{"compound": "slab model of the tetragonal ZrO2 (101) surface (P42/nmc, free-standing, 6 cation layers)", "system": "Sr one cation layer below the outermost, 1 Sr-for-Zr substitution and 1 missing O per 45 Å² cell, nothing adsorbed, axes of the 3.6 × 3.6 × 5.2 Å cell", "method": "r²SCAN+rVV10", "remark": "not checked against measurements", "average bond-vector change from doping in cation layer 1, counting from the doped side [Å]": 0.54, "average bond-vector change from doping in cation layer 2, counting from the doped side [Å]": 0.40, "average bond-vector change from doping in cation layer 3, counting from the doped side [Å]": 0.14, "average bond-vector change from doping in cation layer 4, counting from the doped side [Å]": 0.04, "average bond-vector change from doping in cation layer 5, counting from the doped side [Å]": 0.02, "average bond-vector change from doping in cation layer 6, counting from the doped side [Å]": 0.02}